Computed values

We ran HSE06 on r2SCAN geometries on an H atom (neighbours Zn at 1.63 Å (which has 3 O), Ga at 1.84 Å (5 O); nearest O at 2.55 and 2.57 Å) at an O vacancy holding two H (charge 0; as two H on metals; the missing O was bonded to 1 In, 1 Ga and 1 Zn; nearest metals Ga at 1.8 Å, Zn at 2.2 Å, In at 2.3 Å, Zn at 2.8 Å and Ga at 3.6 Å) in non-crystalline InGaZnO4 (remark: such values missed their lab check, which had only other elements; a learned potential made the glass; includes a lasting rearrangement of the glass) and found that its quadrupole coupling C_Q of ²H is 0.062 MHz and its field-gradient asymmetry η is 0.42.